When Hf₆InGaN (P3m1) is calculated with HSE06, the calculated VBM–CBM gap is 0.00 eV.

When V2Rh2In (I4/mmm) is calculated with HSE12s, the calculated VBM–CBM gap is 0.00 eV.

We ran PBEsol on LuSc₅SiSe₃S₂ (Cm) and found that its calculated VBM–CBM gap is 0.00 eV.

When LiYbTe2 (Fd-3m) is calculated with HSE06 (remark: doubtful: two programs disagree under PBEsol; 4f levels left out), the calculated VBM–CBM gap is 1.62 eV.

When In₃AlN₃P (P3m1) is calculated with HSE06, the calculated VBM–CBM gap is 0.00 eV.

We ran PBEsol on HfZrNbSb (I4/mmm) (on the lattice of ZrTiNbSb) and found that its calculated VBM–CBM gap is 0.00 eV.

When Mo₂Ti₂S₃Te₅ (P3m1) is calculated with HSE12s+SOC, the calculated VBM–CBM gap is 0.00 eV.

When C18H12N2O2 (C2) (at 6 GPa) is calculated with GLLB-SC, the calculated VBM–CBM gap is 3.75 eV.

We ran DD-r2SCANH on CO2-III (Cmce) and found that its calculated VBM–CBM gap is 12.00 eV.

When Mn₃CoGa₄ (P4/mmm) (+2% biaxial strain in the (110) plane) is calculated with PBEsol, the calculated VBM–CBM gap is 0.00 eV.

When C₂H₄Sb₄ (P2₁/c) (+2% biaxial strain in the (010) plane) is calculated with HSE12s, the calculated VBM–CBM gap is 0.00 eV.

We ran HSE06+D3 on Al₆Se₅S (P3m1) (at 2 GPa) and found that its calculated VBM–CBM gap is 1.74 eV.